Computed values

tantalum carbide TaC (space group #225), freestanding 1.16 nm (111) film, 9-layer slab, Ta-terminated on both sides by RPBE on rescaled r2SCAN geometries => Fermi-level DOS per atom 0.411 states/(eV atom)
reaction Ru(CH3)Cp(CO)2* → Ru(cyclo[CCHCHCHCH])(CH3)(CO)2* + H* on Ru(0001) precovered with 1.9 (Cp) per nm², A = 1.59 nm² by RPBE//rev-vdW-DF2 (remark: the reactant is unbound in this method, so this means little) => ETS − EIS, with the adsorbed reactant as initial state 0.55 eV
α-cristobalite SiO₂(101) with a single-silanol density of 4.9 nm⁻², band of the antisymmetric Ru-C stretch of C bonded to O and Ru (mixed with the torsion of OH bonded to Si; one mode per cell) at the reacting site after the step Ru(chd)(CO)3 → Ru(chd)(CO)2* + CO (chd = 1,3-cyclohexadiene), simulation cell of 1.6 nm² by r2SCAN+rVV10 (remark: not checked against measurements; the product may have lower forms) => absolute IR intensity A per cell (E-field perpendicular to the surface) 2.2 km/mol
AlN (wurtzite), Be content 25% and Sn content 25% of cation sites, no applied stress, one quasirandom Al₂₄Be₁₂Sn₁₂N₄₈ supercell, lowest-energy route found for polarity inversion of 48 f.u., path unconstrained by r2SCAN (remark: not checked against measurements) => ΔEsw (switching barrier) 70.2 meV per formula unit
a free-standing (010) film of 10 cation layers cut from β (C2/m) Ga2O3, indexed on a 12.2 × 3.0 × 5.8 Å cell, with 2 × (3 O replaced by 2 N) on each face per 69 Å² cell by r2SCAN+rVV10 (remark: not checked against measurements; it may have no barrier to the lower form; only metastable) => (d_7,8 − d_bulk)/d_bulk for cation planes numbered from the face with higher E_vac -4.4 %, (d_8,9 − d_bulk)/d_bulk for cation planes numbered from the face with higher E_vac 6.1 %, (d_9,10 − d_bulk)/d_bulk for cation planes numbered from the face with higher E_vac -25.6 %
the reaction Hf(NH2)I4* → Hf(NH2)I3* + I* on Hf/N-terminated HfN(100) by rev-vdW-DF2 => breaking Hf-I bond distance at the TS 4.20 Å, absolute value of the transition-state imaginary frequency, frozen slab 19 cm^-1, q_Bader(ads) at the TS -1.22 e, ZPE correction to Ea,fwd -0.01 eV
In3AlAs4 (space group P-43m), Pb on In's site, an ordered alloy by r2SCAN+rVV10 with HSE06 band edges (remark: this method missed its lab check) => highest stable charge state 1 e, lowest stable charge state 0.00 e
180° domain wall of (010) orientation in HfO₂ in its polar orthorhombic Pca2_1 structure, tetragonal distortion pattern preserved, polar layers aligned, strain perpendicular to the polar axis of 0% along a and +1.5% along b by LDA on r2SCAN+rVV10 geometries (remark: not checked against measurements) => domain wall formation energy (DWE) 402 mJ/m²
Al vacancy near the interface of SiO₂ on polar Al₀.₂₅Ga₀.₇₅N surfaces, 0.6 Å into the Al0.25Ga0.75N from interface 1, the metal face, (0001), of Al0.25Ga0.75N against SiO2, at a site bonded to 3 N + 1 O by HSE06 (remark: one site in one model; this method missed its lab check) => ε_vert(-1→-2) − E_VBM(Al₀.₂₅Ga₀.₇₅N) 2.82 eV, relaxation energy after the vertical transition from charge -1 to -2 0.79 eV, ε_vert(-2→-1) − E_VBM(Al₀.₂₅Ga₀.₇₅N) 1.33 eV, relaxation energy after the vertical transition from charge -2 to -1 0.69 eV, ΔQ between the relaxed geometries of charge states -1 and -2 3.6 amu^½ Å
amorphous InGaZnO₄ with 6.9 OH/nm², band of the bend of OH bonded to two Zn (the lower in wavenumber of 2 such; one mode per cell) at the reacting site after the step O-H* + O-SiH2(NEt2)* → (O)2SiH2* + HNEt2 (earlier: SiH2(NEt2)2 binds at O-H and loses NEt2 as HNEt2), simulation cell of 1.2 nm² by PBEsol (remark: such values missed their lab check in r2SCAN+rVV10; one small patch, and a learned potential made the glass; the product may have lower forms) => harmonic normal-mode frequency 594 cm^-1
the reaction H2O2* → 2 OH* on Ir(111) precovered with 2.5 Me-amd per nm², 1.61 nm² cell, Me-amd: N,N'-dimethylacetamidinate by RPBE//rev-vdW-DF2 => ETS − EIS, with the adsorbed reactant as initial state 0.36 eV, reverse activation barrier from the separately adsorbed products 2.36 eV
alpha-BeO, K at an interstitial site (Kᵢ) by DD-RSH-CAM (remark: a lower state may be missing; the carriers may be the host's own; a further charge may be stable; this method missed its lab check) => highest stable charge state 1 e
SiMe4 adsorbed on Si(111), with one Cl on each top Si atom, molecular adsorption, coverage 0.87 nm⁻² by ωB97M-V//r2SCAN+rVV10 (remark: not checked against measurements) => adsorption energy E_ads (negative = exothermic) -0.34 eV
wurtzite GaN (space group P63mc), Tc on Ga's site, charge +1, spin 1/2, about Cs symmetry, nucleus: Ga with 4 N at 1.94 to 1.98 Å, 3.26 Å from the atom with the most spin by HSE06 => ⁶⁹Ga quadrupolar coupling constant CQ 11.2 MHz, electric field gradient asymmetry parameter 0.16, integrated spin magnetization in the atom's Voronoi volume 0.007 electrons, Ns↑ − Ns↓ in the atom's PAW sphere 0.003 electrons, spin-up minus spin-down p occupation in the atom's PAW sphere 0.006 electrons, d-projected spin magnetization within the atom's PAW sphere 0.001 electrons
gaseous SiHEt, name: ethylhydridosilicon by binary-encounter-Bethe (BEB) theory on G0W0 levels//ωB97X-D3(BJ) (remark: this method missed its lab check) => maximum of the total ionization cross section σ_ion(E) for electron collisions 10.5 Å²
otherwise H-covered 2×1 surface of 3C-SiC(001), reaction H2(g) + Cl* → H* + HCl(g) (exchange with a surface group; the two bonds swap partners) at a surface Si atom, neighbouring Si atom carrying H, lateral cell area 1.52 nm² by transition-state theory on r2SCAN+rVV10 (remark: not checked against measurements) => log10 of the reaction rate per free site in s⁻¹ from the gas at 1 Torr and 1100 °C -3.6, log10 of the reaction rate per free site in s⁻¹ from the gas at 1 Torr and 1350 °C -2.4, log10 of the reaction rate per free site in s⁻¹ from the gas at 1 Torr and 1600 °C -1.4
hydroxylated α-Al₂O₃(0001) termination with 15.3 μ-OH/nm², surface O atom (bonded to H and 2 Al, and to Al of the adsorbate; 0.1 Å above the adsorbate-free surface's top heavy atom) beside the adsorbed product of the step O-H* + O-AlBr2* → (O)2AlBr* + HBr (earlier: AlBr3 monomer binds at O-H and loses Br as HBr), at a coverage of 0.73/nm² by r2SCAN+rVV10 (remark: the product may have lower forms) => O-H bond distance 0.97 Å, smallest bonded O–Al distance 1.89 Å, longest O–Al bond length 2.15 Å, surface–adsorbate O–Al bond length 1.84 Å
amorphous oxide of Ga and Zn in the atomic ratio 1:1, Zn atom (with a share of the trapped electrons; neighbours O at 1.92, 2.22 and 2.30 Å; nearest metal Zn at 2.39 Å; 1.66 Å from the defect) at an O vacancy holding one H (charge -1; as H on metal; the missing O was bonded to 1 Ga and 3 Zn; nearest metals Zn at 1.7 Å, Ga at 1.7 Å, Zn at 1.8 Å, Zn at 2.1 Å and Zn at 3.7 Å) by LAK ΔSCF on r2SCAN geometries (remark: not checked against measurements; a learned potential made the glass; it may ionize in a larger cell; metals trap two of the electrons; without the cell's charged background, about 0.2 eV higher per unit of positive charge) => Zn 2p core-level shift (CLS) from the mean Zn binding energy in the pristine film -0.51 eV
the gas-phase abstraction Cu(P(CH3)3)(acac) + CH3 → Cu(CH3C(O)CHC(CH2)O)(P(CH3)3) + CH4, acac: acetylacetonate by PBE0-D3(BJ)//ωB97X-D3(BJ) (remark: the same calculation in ωB97M-V missed its lab check on activation energies) => enthalpy of the doublet transition state relative to the separated reactants at 298 K 25.4 kJ/mol
Os (space group P63/mmc), free-standing 1.08 nm thick (0001) film, 5 atomic layers, with 7.7 O atoms/nm² adsorbed in an ordered layer on the top face, 300 K, current along [1-100] by PBEsol on rescaled r2SCAN geometries (remark: not checked against measurements) => G_ball/W 16.7 G₀/nm, ballistic Landauer conductance per cross-sectional area G/A 1.20 ×10¹⁵ S/m², ballistic conductance per unit area relative to bulk 1.06, conductivity relative to bulk at the same constant relaxation time 0.749, ballistic conductance normalized to the clean-film value in the same crystallographic direction 0.761
Pt on Si's site with added H near the interface of SiO2 on Si0.75Ge0.25(001) strained to Si, Si₀.₇₅Ge₀.₂₅ side of interface 1, d = 3.4 Å by TASK (remark: one site in one model; not checked against measurements) => ε(0/-1) − E_VBM, Si₀.₇₅Ge₀.₂₅ 0.05 eV
HBr attack on a Zn(OH)(H₂O)₂-SH cluster representing ZnS with Zn–S bond rupture in aqueous medium, +3 explicit H2O, 1 M etchant in already associated form, alternative to the lowest route found, entering ligand binds the metal first by ωB97M-V/C-PCM//B3LYP-D4 (remark: this method missed its lab check; the metal has fewer neighbors than in many solids, so may react far more easily than its film; the metal may hold too few waters; ωB97M-V's barriers on metals are below measured ones) => Gibbs free energy barrier at 25 °C (largest rise from the reactants or any preceding minimum) 55.4 kJ/mol
non-crystalline In–Ga–Zn oxide with [In]:[Ga]:[Zn] = 3:2:1, Ga atom (bonded to 5 O at 1.89 to 2.07 Å), pristine, quenched model 3 by HSE06 on r2SCAN geometries (remark: such values missed their lab check; a learned potential made the glass) => ⁷¹Ga QCC (C_Q) 9.1 MHz
amorphous Ga-Zn oxide (Ga:Zn = 5:1), Ga atom (bonded to 4 O; 3.76 Å from the defect) at an O vacancy with one H 2.8 Å away (charge -1; as H on metal; the missing O was bonded to 3 Ga; the metals nearest to the vacant site are Ga at 1.5 Å, Ga at 1.6 Å, Ga at 2.3 Å, Ga at 2.9 Å and Ga at 3.1 Å) by r2SCAN (remark: not checked against measurements; a learned potential made the glass; metals trap two of the electrons; without the cell's charged background, about 0.2 eV higher per unit of positive charge; with the core hole its sign may differ) => Ga 1s XPS binding energy shift (initial-state approximation) referenced to the mean of all Ga sites in the defect-free film 0.22 eV, initial-state ΔBE(Ga 1s) vs. the same atom without the defect -0.13 eV
rutile GeO2 (space group P42/mnm), Ni on Ge's site by G₀W₀@r2SCAN + r2SCAN relaxation energies (remark: less sure for a partly filled d or f shell; the host's gap may be too narrow; not converged with the cell's size; not checked against measurements) => acceptor ionization energy (0/-1) 2.07 eV
pristine (111) facet of Ag, ordered monolayer of the phosphonic acid C11H26NO3P (R-PO(OH)2 → RPO3H* + ½ H2, R = 11-aminoundecyl), 4.63 molecules/nm², 1 per cell by rev-vdW-DF2 (remark: not checked against measurements) => grafting energy per molecule from the vapour onto the ungrafted surface (favourable when negative) -1.98 eV, reaction energy per unit area relative to the uncoated surface and gas-phase molecules (negative = favorable) -9.2 eV/nm², work function Φ of the uncoated substrate 4.77 eV
wurtzite AlN (space group P63mc), Ca on Al's site next to Zn on Al's site, in its lowest form at each charge by HSE06 (remark: not checked against measurements) => change in defect formation energy at -1.5% volumetric strain under hydrostatic deformation, charge state 0 312 meV, change in defect formation energy at +1.5% volumetric strain under hydrostatic deformation, charge state 0 -309 meV, formation enthalpy change of the defect in charge state 0 with -2% equibiaxial strain in the (001) plane 703 meV, formation enthalpy change of the defect in charge state 0 with +2% equibiaxial strain in the (001) plane -776 meV, change in defect formation energy at -1% strain under uniaxial stress along [100] for charge state 0, most favorable orientation 124 meV, change in defect formation energy at +1% strain under uniaxial stress along [100] for charge state 0, most favorable orientation -140 meV
substitutional S replacing one N atom at a depth of 4.8 Å beneath the N-terminated ε-TaN(101̄1) surface by r2SCAN+rVV10 on rescaled rev-vdW-DF2 geometries (remark: the same calculation in rev-vdW-DF2 missed its lab check on pure metals) => substitution energy (S taken from gaseous H2S minus H2, N returned to gaseous NH3 minus 3/2 H2) 2.90 eV
gas-phase dissociative electron attachment e⁻ + WO2(OtBu)2 → WO(OtBu)2⁻ + O by ωB97M-V//ωB97X-D3(BJ) (remark: not checked against measurements) => thermochemical threshold at 0 K 6.33 eV
SiF3 adsorbed on Ru/Si-terminated CsCl-type RuSi(110) precovered with 3.1 Cl per nm², 0.97 nm² cell by rev-vdW-DF2 => net QTAIM charge on the adsorbate -0.08 e, ΔΦ_ads 0.55 eV, highest harmonic wavenumber of the adsorbate 854 cm^-1
β-Si3N4(10-10) with 4.5 NH2 and 4.5 NH per nm², etch step (*N)SiF3 + HF(g) + H2O(g) → *NH + H2O(g) + SiF4(g) (HF breaking the last Si-N back bond, with H2O as the proton's relay; once the site has reacted with 2 HF; the site also has a dative bond to *NH2), 1.32 nm² cell by r2SCAN+rVV10 => zero-point contribution to the activation barrier measured from the adsorbed reactant -0.06 eV, ΔZPE (separated reactants → TS) 0.10 eV, vibrational zero-point term in the energy of co-adsorption of both unreacted molecules 0.16 eV, zero-point vibrational energy (ZPVE) correction to the reaction energy, with reactants and products at infinite separation 0.04 eV
amorphous In-Ga-Zn oxide (In:Ga:Zn = 5:1:3), O atom (bonded to 4 In and 1 Zn at 2.14 to 2.51 Å), defect-free, quenched sample 6 by r2SCAN (remark: such values missed their lab check; a learned potential made the glass) => NQCC C_Q for ¹⁷O 3.17 MHz, quadrupolar asymmetry parameter ηQ 0.33